Calculated properties

BaCrF6 (space group C2/m), (11-1) surface, ending in 2 F over BaCrF2; r²SCAN+U; height of occupied surface states above the valence-band maximum (VBM) 0.22 eV; azimuthally averaged tensile surface stress 0.8 N/m
Ba4TiN4 (space group #2), V_N center, atomic position 2i: 0.08, 0.64, 0.14; r²SCAN with HSE06 band edges (remark: further charges may be stable); zero-phonon transition energy for electron capture by the q = +2 defect 0.97 eV; structural relaxation energy after a defect of charge +2 captures an electron 0.30 eV; ⟨ħω⟩ (e⁻ capture, initial q = +2) 43 meV; Huang–Rhys factor S (lower bound, electron capture, q = +2) 7.0; classical barrier for electron capture by multiphonon emission at a center of charge +2 0.38 eV; emission peak energy for radiative electron capture in charge state +2 0.67 eV
CaIr2P2 (space group #154), (10-11) surface, terminated by half a plane of Ir over P; DFT (r2SCAN); specific surface energy 1.41 J m⁻²
GaN (space group #186), iron–vacancy pair moving on the gallium sublattice, wurtzite, triply negative, unpaired electrons: 5; DFT (r2SCAN); migration barrier within the (0 0 1) plane 2.05 eV; maximum E_saddle among steps that move the dopant 1.38 eV; upper bound to the energy barrier for migration in three dimensions 2.25 eV
pyrite-type ZnS2, (110) surface, terminated by S over Zn2S2, from the bulk band edges; hybrid DFT (HSE06); CBM depth below vacuum 3.38 eV
Tb2Cu2In (space group P4/mbm), (110) surface, ending in Cu over Tb2Cu2; DFT (r2SCAN); electron work function 4.13 eV
Sr4Ti5Si4O22 (space group C2/m), (001) surface, ending in 2 O over Ti4O4, from the bulk band edges; hybrid DFT (HSE06); CBM depth below vacuum 5.71 eV
Ca4Al2Si2O11 (space group #5), Ti_Al center, Δμ at the growth limit of lowest defect ΔHf; r²SCAN with HSE06 band edges; formation energy for EF in the middle of the band gap -0.02 eV